Simulation summary

Q: What does PBEsol on HSE06 geometries give for the Mn_B defect in BN (F-43m) (charge +1, spin 1/2, about D2d symmetry, nucleus: B with 4 N at 1.56 Å, 5.12 Å from the atom with the most spin, mean of 4 alike) (remark: not a gapped ground state in this method)?
A: The isotropic ¹¹B hyperfine coupling a is 0.45 MHz, the axial ¹¹B hyperfine coupling b (A∥ = a + 2b) is 0.19 MHz, the quadrupole coupling eQVzz/h of ¹¹B is -0.08 MHz and the net spin on the atom (in its Voronoi cell) is 0.001 electrons.